Computed values

Q: What does PBEsol give for ordered ZnSe₀.₂₅Te₀.₇₅ in P4̄m2?
A: The elastic Debye temperature is 233.2 K.

Q: What does PET-OMAD-S (machine-learned potential) give for InGaPSb in Pmm2?
A: The elastic Debye temperature is 244.8 K.

Task: estimate the PBEsol result for NiCuAl₂ in P4/mmm.
Answer: elastic Debye temperature 487.9 K

Task: estimate the GFN1-xTB (tight binding) result for ordered AlP₀.₅As₀.₅ in Cm.
Answer: elastic Debye temperature 394.2 K

Task: estimate the r2SCAN result for TiTaFe₂ in Fm3̄m (remark: doubtful).
Answer: elastic Debye temperature 412.8 K

Q: What does r2SCAN+rVV10 give for MgZnGe₂O₆ in R3?
A: The elastic Debye temperature is 625.6 K.

Task: estimate the PBE+D3(BJ) result for moncheite (platinum ditelluride).
Answer: elastic Debye temperature 232.2 K

Task: estimate the PBEsol result for Mg₂Pt₃O₈ in P6₃mc.
Answer: elastic Debye temperature 379.6 K

Task: estimate the r2SCAN result for In2GaN2As in Imm2 (remark: doubtful).
Answer: elastic Debye temperature 365.1 K

Q: What does PBEsol give for Li2NiH4 in I4/mmm?
A: The elastic Debye temperature is 448.6 K.

In experiments on Ti (P63/mmc), the Debye temperature is 430 K (approximate).
Task: estimate the r2SCAN result for alpha-titanium in P6₃/mmc.
Answer: elastic Debye temperature 449.1 K

Task: estimate the PBEsol result for HfTaC₂ in P4̄m2.
Answer: elastic Debye temperature 346.9 K

Q: What does PBE give for ordered Sn₀.₅Si₀.₅O₂ in C222₁?
A: The elastic Debye temperature is 284.0 K.

Q: What does PET-MAD-S 1.6 (machine-learned potential) give for B₃AlP₃Sb in Amm2?
A: The elastic Debye temperature is 605.9 K.

Task: estimate the PET-OMat-S (machine-learned potential) result for ordered Sn₀.₂Si₀.₈ in C2/m.
Answer: elastic Debye temperature 424.4 K

Q: What does PBEsol give for TiTaC₂ in P4/mmm?
A: The elastic Debye temperature is 720.0 K.

Task: estimate the PBEsol result for ZrMoC₂ in P4/mmm (on the lattice of TaMoC2).
Answer: elastic Debye temperature 780.2 K

Task: estimate the MACE-MPA-0 (machine-learned potential) result for SnSi₃CGe₃ in Cm.
Answer: elastic Debye temperature 286.4 K

Q: What does PBE+D3(BJ) give for PtPb₂ in I4/mmm?
A: The elastic Debye temperature is 105.5 K.

Q: What does PBE give for In₃AlP₃Sb in Amm2 (on the lattice of Ga3AlP3Sb)?
A: The elastic Debye temperature is 198.7 K.

Q: What does PBEsol give for Li₂TaNbO₆ in R3̄?
A: The elastic Debye temperature is 609.0 K.

Q: What does PBE give for Pb4S2SeTe in P2/m?
A: The elastic Debye temperature is 200.4 K.

Q: What does MACE-MPA-0 (machine-learned potential) give for CoFePt₆ in I4/mmm?
A: The elastic Debye temperature is 314.2 K.

Q: What does PBE give for ordered Cd₀.₅Hg₀.₅Se in P4̄m2?
A: The elastic Debye temperature is 158.3 K.

Task: estimate the PET-OMAD-S (machine-learned potential) result for Sn3GeSi3 in Cm.
Answer: elastic Debye temperature 268.1 K

Task: estimate the GFN1-xTB (tight binding) result for GaAl5PAs5 in Cm.
Answer: elastic Debye temperature 331.4 K

Q: What does PBEsol give for BaPbSn₂O₆ in P4/mmm?
A: The elastic Debye temperature is 457.8 K.

Q: What does GFN1-xTB (tight binding) give for ordered AlP₀.₂₅As₀.₇₅ in Pm?
A: The elastic Debye temperature is 352.9 K.

Q: What does LDA give for InGa₃Sb₃As in Cm?
A: The elastic Debye temperature is 257.1 K.

Q: What does r2SCAN give for Al3PAsSb in P3m1?
A: The elastic Debye temperature is 392.2 K.

Task: estimate the MACE-MPA-0 (machine-learned potential) result for GaAl₂BAs₄ in Pmm2.
Answer: elastic Debye temperature 341.0 K

Q: What does PBEsol give for ordered Hf₀.₅Ti₀.₅Se₂ in P2₁/m?
A: The elastic Debye temperature is 253.6 K.